Computed values

orthorhombic hafnium(IV) oxide (HfO2) (Pca2_1), defect pair of substitutional F on the O site and substitutional Ti on the Hf site / HSE06 / net spin moment (charge +2): 1 μB / net spin moment (charge +1): 0 μB / net spin moment (charge 0): 1 μB / net spin moment (charge -1): 2 μB